crystal  theory  remark  result
Si0.56Zr0.24Al0.2OxNy glass (N/(N+O) = 0.5)  r2SCAN+rVV10  a learned potential made the glass; this method failed its lab check; its conductivities tend to be low  AF thermal conductivity at 100 K 0.422 W m-1 K-1; AF thermal conductivity at 150 K 0.637 W m-1 K-1; AF thermal conductivity at 200 K 0.798 W m-1 K-1; AF thermal conductivity at 250 K 0.919 W m-1 K-1; AF thermal conductivity at 400 K 1.13 W m-1 K-1; AF thermal conductivity at 500 K 1.21 W m-1 K-1
Al2O3-ZrO2-Ta2O5 glass (40.3 mol% Al2O3 and 3.6 mol% Ta2O5, balance ZrO2)  r2SCAN+rVV10  a learned potential made the glass; this method failed its lab check; its conductivities tend to be low  AF thermal conductivity at 100 K 0.462 W m-1 K-1; AF thermal conductivity at 150 K 0.694 W m-1 K-1; AF thermal conductivity at 200 K 0.872 W m-1 K-1; AF thermal conductivity at 250 K 1.00 W m-1 K-1; AF thermal conductivity at 400 K 1.22 W m-1 K-1; AF thermal conductivity at 500 K 1.29 W m-1 K-1
amorphous Ge16Se84  r2SCAN+rVV10  a learned potential made the glass; this method failed its lab check; its conductivities tend to be low  AF thermal conductivity at 100 K 0.118 W m-1 K-1; AF thermal conductivity at 150 K 0.125 W m-1 K-1; AF thermal conductivity at 200 K 0.127 W m-1 K-1; AF thermal conductivity at 250 K 0.129 W m-1 K-1; AF thermal conductivity at 400 K 0.131 W m-1 K-1; AF thermal conductivity at 500 K 0.131 W m-1 K-1
As0.4Se0.1S0.5 glass  r2SCAN+rVV10  a learned potential made the glass; this method failed its lab check; its conductivities tend to be low  AF thermal conductivity at 100 K 0.148 W m-1 K-1; AF thermal conductivity at 150 K 0.163 W m-1 K-1; AF thermal conductivity at 200 K 0.171 W m-1 K-1; AF thermal conductivity at 250 K 0.175 W m-1 K-1; AF thermal conductivity at 400 K 0.181 W m-1 K-1; AF thermal conductivity at 500 K 0.182 W m-1 K-1
amorphous Ta62Al27Ba11 oxide  r2SCAN+rVV10  a learned potential made the glass; this method failed its lab check; its conductivities tend to be low  AF thermal conductivity at 600 K 0.737 W m-1 K-1
BaO-TeO2 glass (45 mol% BaO, balance TeO2)  r2SCAN+rVV10  a learned potential made the glass; this method failed its lab check; its conductivities tend to be low  AF thermal conductivity at 600 K 0.403 W m-1 K-1
Ge23Sb42Te35 glass  r2SCAN+rVV10  a learned potential made the glass; this method failed its lab check; its conductivities tend to be low  AF thermal conductivity at 600 K 0.159 W m-1 K-1
amorphous Hf58Ge30Si12 oxide  r2SCAN+rVV10  a learned potential made the glass; this method failed its lab check; its conductivities tend to be low  AF thermal conductivity at 100 K 0.344 W m-1 K-1; AF thermal conductivity at 150 K 0.458 W m-1 K-1; AF thermal conductivity at 200 K 0.542 W m-1 K-1; AF thermal conductivity at 250 K 0.603 W m-1 K-1; AF thermal conductivity at 400 K 0.708 W m-1 K-1; AF thermal conductivity at 500 K 0.742 W m-1 K-1
Ga2O3-ZnO-SnO2-Al2O3 glass (28 mol% SnO2, 24.7 mol% Ga2O3 and 8.7 mol% Al2O3, balance ZnO)  r2SCAN+rVV10  a learned potential made the glass; this method failed its lab check; its conductivities tend to be low  AF thermal conductivity at 100 K 0.434 W m-1 K-1; AF thermal conductivity at 150 K 0.578 W m-1 K-1; AF thermal conductivity at 200 K 0.676 W m-1 K-1; AF thermal conductivity at 250 K 0.745 W m-1 K-1; AF thermal conductivity at 400 K 0.854 W m-1 K-1; AF thermal conductivity at 500 K 0.887 W m-1 K-1
Al2O3-ZrO2-MgO glass (37.1 mol% ZrO2 and 20 mol% MgO, balance Al2O3)  r2SCAN+rVV10  a learned potential made the glass; this method failed its lab check; its conductivities tend to be low  AF thermal conductivity at 100 K 0.493 W m-1 K-1; AF thermal conductivity at 150 K 0.752 W m-1 K-1; AF thermal conductivity at 200 K 0.948 W m-1 K-1; AF thermal conductivity at 250 K 1.09 W m-1 K-1; AF thermal conductivity at 400 K 1.33 W m-1 K-1; AF thermal conductivity at 500 K 1.40 W m-1 K-1
La2O3-SiO2 glass (40.8 mol% La2O3, balance SiO2)  r2SCAN+rVV10  a learned potential made the glass; this method failed its lab check; its conductivities tend to be low  AF thermal conductivity at 600 K 0.715 W m-1 K-1
Ge9Sb17Se74 glass  r2SCAN+rVV10  a learned potential made the glass; this method failed its lab check; its conductivities tend to be low  AF thermal conductivity at 100 K 0.128 W m-1 K-1; AF thermal conductivity at 150 K 0.134 W m-1 K-1; AF thermal conductivity at 200 K 0.136 W m-1 K-1; AF thermal conductivity at 250 K 0.138 W m-1 K-1; AF thermal conductivity at 400 K 0.139 W m-1 K-1; AF thermal conductivity at 500 K 0.139 W m-1 K-1
ZnO-SnO2-WO3 glass (34 mol% SnO2 and 10 mol% WO3, balance ZnO)  r2SCAN+rVV10  a learned potential made the glass; this method failed its lab check; its conductivities tend to be low  AF thermal conductivity at 600 K 0.858 W m-1 K-1
Zr0.9Ti0.1O2 glass  r2SCAN+rVV10  a learned potential made the glass; this method failed its lab check; its conductivities tend to be low  AF thermal conductivity at 600 K 1.26 W m-1 K-1
amorphous Si68H14O10N8 at 2.371 g/cm³  r2SCAN+rVV10  a learned potential made the glass; this method failed its lab check; its conductivities tend to be low  AF thermal conductivity at 600 K 0.699 W m-1 K-1
SiO2-Al2O3-ZrO2 glass (26.3 mol% ZrO2 and 14.3 mol% Al2O3, balance SiO2)  r2SCAN+rVV10  a learned potential made the glass; this method failed its lab check; its conductivities tend to be low  AF thermal conductivity at 100 K 0.423 W m-1 K-1; AF thermal conductivity at 150 K 0.584 W m-1 K-1; AF thermal conductivity at 200 K 0.695 W m-1 K-1; AF thermal conductivity at 250 K 0.775 W m-1 K-1; AF thermal conductivity at 400 K 0.916 W m-1 K-1; AF thermal conductivity at 500 K 0.966 W m-1 K-1
MgO/P2O5-doped SiO2 glass (15.2 mol% MgO and 8.7 mol% P2O5)  r2SCAN+rVV10  a learned potential made the glass; this method failed its lab check; its conductivities tend to be low  AF thermal conductivity at 600 K 1.08 W m-1 K-1
In0.7Sn0.3O1.65 glass  r2SCAN+rVV10  a learned potential made the glass; this method failed its lab check; its conductivities tend to be low  AF thermal conductivity at 600 K 0.846 W m-1 K-1
Ta2O5-Y2O3-La2O3 glass (22 mol% Y2O3 and 19 mol% La2O3, balance Ta2O5)  r2SCAN+rVV10  a learned potential made the glass; this method failed its lab check; its conductivities tend to be low  AF thermal conductivity at 600 K 0.817 W m-1 K-1
Al2O3-SiO2-Y2O3 glass (41.9 mol% Al2O3 and 5.1 mol% Y2O3, balance SiO2)  r2SCAN+rVV10  a learned potential made the glass; this method failed its lab check; its conductivities tend to be low  AF thermal conductivity at 600 K 1.28 W m-1 K-1
La2O3-GeO2-TeO2 glass (22 mol% La2O3 and 11 mol% GeO2, balance TeO2)  r2SCAN+rVV10  a learned potential made the glass; this method failed its lab check; its conductivities tend to be low  AF thermal conductivity at 600 K 0.539 W m-1 K-1
HfO2-Sc2O3-TiO2 glass (16.3 mol% TiO2 and 8.7 mol% Sc2O3, balance HfO2)  r2SCAN+rVV10  a learned potential made the glass; this method failed its lab check; its conductivities tend to be low  AF thermal conductivity at 100 K 0.405 W m-1 K-1; AF thermal conductivity at 150 K 0.575 W m-1 K-1; AF thermal conductivity at 200 K 0.707 W m-1 K-1; AF thermal conductivity at 250 K 0.803 W m-1 K-1; AF thermal conductivity at 400 K 0.959 W m-1 K-1; AF thermal conductivity at 500 K 1.01 W m-1 K-1
In2O3-Ga2O3-ZnO-Al2O3 glass (19.8 mol% ZnO, 12.6 mol% Ga2O3 and 7.2 mol% Al2O3, balance In2O3)  r2SCAN+rVV10  a learned potential made the glass; this method failed its lab check; its conductivities tend to be low  AF thermal conductivity at 600 K 0.879 W m-1 K-1
Ta2O5-TiO2-SiO2-La2O3 glass (29.1 mol% Ta2O5, 27.8 mol% SiO2 and 3.3 mol% La2O3, balance TiO2)  r2SCAN+rVV10  a learned potential made the glass; this method failed its lab check; its conductivities tend to be low  AF thermal conductivity at 100 K 0.362 W m-1 K-1; AF thermal conductivity at 150 K 0.498 W m-1 K-1; AF thermal conductivity at 200 K 0.598 W m-1 K-1; AF thermal conductivity at 250 K 0.673 W m-1 K-1; AF thermal conductivity at 400 K 0.805 W m-1 K-1; AF thermal conductivity at 500 K 0.851 W m-1 K-1